Computed values

[DFT (PBEsol)] KBaV2O6 (Fm-3m), on the lattice of KBaTa2O6: DOS near EF (about ±0.2 eV) = 0.271 states/eV per atom, maximum atom-resolved spin moment = 0.000 μ_B
[SCAN+rVV10] K2SnTaO6 (potassium tin tantalum oxide) (No. 225): DOS near EF (about ±0.2 eV) = 0.497 states/eV per atom
[WC] Hf4ZnSnO2 (hafnium zinc tin oxide) (No. 187): DOS near EF (about ±0.2 eV) = 0.595 states/eV per atom
[r2SCAN+D3(BJ)] Pt2 S1 Se5 Ta1 (No. 156), +1.6% biaxial strain in the (0001) plane, other dimensions held: DOS near EF (about ±0.2 eV) = 0.252 states/eV per atom, energy relative to the unstrained structure = 6.869 meV atom⁻¹, mean in-plane stress σ∥ (positive = tensile) = 3.072 GPa
[r2SCAN+SOC] intermetallic Zr2Ag3 (No. 129), +2% biaxial strain in the (100) plane, other dimensions held: DOS near EF (about ±0.2 eV) = 0.604 states/eV per atom
[DFT (PBEsol)] NiAs-type niobium monosulfide: DOS near EF (about ±0.2 eV) = 0.652 states/eV per atom, avg. Fermi velocity vF = 5.442 10⁵ m/s
[HSE06 hybrid DFT] Mg2ZrN2 (P-3m1), -3% uniaxial strain along [0001]: DOS near EF (about ±0.2 eV) = 0.162 states/eV per atom, energy relative to the unstrained structure = 9.459 meV atom⁻¹, σ_uniaxial (tensile > 0) = -7.494 GPa
[HSE03] intermetallic HfTiMnNi (No. 99): DOS near EF (about ±0.2 eV) = 0.516 states/eV per atom, avg. Fermi velocity vF = 4.002 10⁵ m/s
[HISS] intermetallic Y2CuAu (No. 225): DOS near EF (about ±0.2 eV) = 0.431 states/eV per atom, avg. Fermi velocity vF = 5.854 10⁵ m/s
[r2SCAN meta-GGA] C2 Hf3 N1 (No. 164): DOS near EF (about ±0.2 eV) = 0.148 states/eV per atom, Hill-averaged shear modulus GH = 201.9 GPa, Hill-averaged Young's modulus = 479.6 GPa, stiffness matrix element C11 = 528.2 GPa, stiffness matrix element C12 = 121.6 GPa, stiffness matrix element C13 = 121.9 GPa
[BLYP] Ca3MgO (calcium magnesium oxide) (No. 221): DOS near EF (about ±0.2 eV) = 0.622 states/eV per atom
[LAK] iron monosilicide (No. 221): DOS near EF (about ±0.2 eV) = 0.129 states/eV per atom
[r2SCAN meta-GGA] TiTaWRh (F-43m) (remark: doubtful): DOS near EF (about ±0.2 eV) = 0.301 states/eV per atom
[DFT-LDA] Sc4NSe3 (Cmmm): DOS near EF (about ±0.2 eV) = 0.425 states/eV per atom
[HSE06 hybrid DFT] intermetallic Ti2Ru3Ni (No. 166): DOS near EF (about ±0.2 eV) = 0.800 states/eV per atom
[HSE06 hybrid DFT] B2 PdLi: DOS near EF (about ±0.2 eV) = 0.164 states/eV per atom, avg. Fermi velocity vF = 13.85 10⁵ m/s